First-principles data

| formula | space group | system | theory | result |
|---|---|---|---|---|
| Li3Mg4Ni | P4/mmm | (101) surface plane | DFT-r2SCAN | work function 3.04 eV |
| Sb2SiTe4 | R-3m | - | vdW-DF3-opt2 | cell volume per atom 30.2 Å³ per atom |
| LuZnGaO4 | R3m | - | DFT-HSE06 | calculated energy gap 4.07 eV |
| In3AlSb4 | I-42m | - | r²SCAN+rVV10 | maximum directional lattice thermal conductivity at 300 K from the Boltzmann transport equation with r2SCAN 12.10 W m⁻¹ K⁻¹ |
| Mg3MnTe4 | P-4m2 | - | DFT-HSE06 | calculated smallest valence-to-conduction band separation at the same k-point 3.34 eV |
| Hf3CuN | Cmcm | - | DFT-r2SCAN | net magnetic moment μ 0.00 μB per atom |
| TaGa2 | I41/amd | - | DFT-r2SCAN | bulk modulus K 149 GPa |
| tetradymite-type Hf2PTe2 | R-3m | - | the Boltzmann equation for a metal (r²SCAN, scaled by Ziman's formula, with PBEsol's spin-orbit correction) | Ziman resistivity ρe-ph at T = 77 K (r²SCAN plus SOC correction, if any) 8.87 μΩ-cm |